Simulation summary

r²SCAN predicts that Ti6Ni7Ga16 intermetallic (space group No. 225) has a plasma frequency of 2.0 eV, a root-mean-square Fermi velocity of 0.25 ×10⁶ m/s, an ω_log of 12 meV, a root-mean-square phonon energy ħω_2 weighted by electron–phonon coupling of 15 meV, an EPC constant λ × second moment of the phonon energy ⟨ω²⟩ of 78 meV² and a phonon energy at which the cumulative electron-phonon coupling λ(ω) reaches half its total of 11 meV.
r²SCAN predicts that nickel zinc germanide (Ni2Zn3Ge) (space group No. 227) has a plasma frequency of 4.8 eV, a root-mean-square Fermi velocity of 0.62 ×10⁶ m/s, an ω_log of 14 meV, a root-mean-square phonon energy ħω_2 weighted by electron–phonon coupling of 18 meV, an EPC constant λ × second moment of the phonon energy ⟨ω²⟩ of 100 meV² and a phonon energy at which the cumulative electron-phonon coupling λ(ω) reaches half its total of 15 meV.
r²SCAN predicts that SmZn2 intermetallic (space group No. 74) has an a-axis plasma energy of 4.3 eV, a ħω_p,b of 3.3 eV and an ω_p (E ∥ c) of 4.0 eV.
r²SCAN gives TiP-type zirconium monoarsenide (space group No. 194) a plasma frequency of 2.9 eV, a root-mean-square Fermi velocity of 0.44 ×10⁶ m/s, an ω_log of 17 meV, a root-mean-square phonon energy ħω_2 weighted by electron–phonon coupling of 20 meV, an EPC constant λ × second moment of the phonon energy ⟨ω²⟩ of 100 meV² and a phonon energy at which the cumulative electron-phonon coupling λ(ω) reaches half its total of 18 meV.
PBEsol + SOC predicts that Ni2PdSb6 (space group P-31m) has a plasma frequency of 3.5 eV, a root-mean-square Fermi velocity of 0.52 ×10⁶ m/s, an ω_log of 12 meV, a root-mean-square phonon energy ħω_2 weighted by electron–phonon coupling of 15 meV, an EPC constant λ × second moment of the phonon energy ⟨ω²⟩ of 57 meV² and a phonon energy at which the cumulative electron-phonon coupling λ(ω) reaches half its total of 12 meV.
r²SCAN predicts that YPt5Sb (space group P4/mmm) has a plasma frequency of 2.8 eV, a root-mean-square Fermi velocity of 0.65 ×10⁶ m/s, an ω_log of 9.8 meV, a root-mean-square phonon energy ħω_2 weighted by electron–phonon coupling of 12 meV, an EPC constant λ × second moment of the phonon energy ⟨ω²⟩ of 18 meV² and a phonon energy at which the cumulative electron-phonon coupling λ(ω) reaches half its total of 11 meV.
r²SCAN predicts that YAuSn intermetallic (space group No. 186) has a plasma frequency of 1.5 eV, a root-mean-square Fermi velocity of 0.41 ×10⁶ m/s, an ω_log of 10 meV, a root-mean-square phonon energy ħω_2 weighted by electron–phonon coupling of 13 meV, an EPC constant λ × second moment of the phonon energy ⟨ω²⟩ of 18 meV² and a phonon energy at which the cumulative electron-phonon coupling λ(ω) reaches half its total of 9.6 meV.
r²SCAN gives calcium zinc germanide (CaZnGe) (space group No. 187) an a-axis plasma energy of 2.5 eV and an ω_p (E ∥ c) of 1.3 eV.
PBEsol predicts that nickel germanide (Ni7Ge) (space group No. 225) has an ω_p for majority-spin electrons of 2.6 eV, a N(E_F) for majority spin of 0.19 per eV per atom, an electron-phonon coupling strength in the majority-spin channel of 0.07, a majority-spin transport electron-phonon coupling constant of 0.072, an ω_p for minority-spin electrons of 2.8 eV and a minority-spin density of states at the Fermi level of 1.31 per eV per atom.
r²SCAN predicts that tantalum carbide (Ta4C3) (space group No. 160) has a plasma frequency of 2.0 eV, a root-mean-square Fermi velocity of 0.33 ×10⁶ m/s, an ω_log of 27 meV, a root-mean-square phonon energy ħω_2 weighted by electron–phonon coupling of 45 meV, an EPC constant λ × second moment of the phonon energy ⟨ω²⟩ of 580 meV² and a phonon energy at which the cumulative electron-phonon coupling λ(ω) reaches half its total of 20 meV.
r²SCAN gives Ba2CuAu (space group Pmc21) an a-axis plasma energy of 2.6 eV, a ħω_p,b of 2.4 eV and an ω_p (E ∥ c) of 2.2 eV.
r²SCAN gives Ag9ZnIn2 intermetallic (space group No. 123) a plasma frequency of 7.6 eV, a root-mean-square Fermi velocity of 1.20 ×10⁶ m/s, a N_↑(E_F) + N_↓(E_F) of 0.27 per eV per atom, an Eliashberg coupling constant λ of 0.34, a transport e-ph coupling strength (λ_tr) of 0.35 and a median phonon energy weighted by α_tr²F(ω)/ω of 9.1 meV.
r²SCAN gives C14 Laves phase CaCd2 a plasma frequency of 4.3 eV, a root-mean-square Fermi velocity of 0.66 ×10⁶ m/s, an ω_log of 11 meV, a root-mean-square phonon energy ħω_2 weighted by electron–phonon coupling of 12 meV, an EPC constant λ × second moment of the phonon energy ⟨ω²⟩ of 44 meV² and a phonon energy at which the cumulative electron-phonon coupling λ(ω) reaches half its total of 10 meV.
r²SCAN predicts that V2H (space group I41/amd) has a plasma frequency of 5.2 eV, a root-mean-square Fermi velocity of 0.37 ×10⁶ m/s, an ω_log of 23 meV, a root-mean-square phonon energy ħω_2 weighted by electron–phonon coupling of 31 meV, an EPC constant λ × second moment of the phonon energy ⟨ω²⟩ of 660 meV² and a phonon energy at which the cumulative electron-phonon coupling λ(ω) reaches half its total of 26 meV.
r²SCAN gives Y2NiCu3Ga4 intermetallic (space group No. 115) an a-axis plasma energy of 5.7 eV and an ω_p (E ∥ c) of 4.1 eV.
PBEsol + SOC gives MgCuSn (space group F-43m) a plasma frequency of 6.9 eV, a root-mean-square Fermi velocity of 1.02 ×10⁶ m/s, a N_↑(E_F) + N_↓(E_F) of 0.34 per eV per atom, an Eliashberg coupling constant λ of 0.26, a transport e-ph coupling strength (λ_tr) of 0.24 and a median phonon energy weighted by α_tr²F(ω)/ω of 17 meV.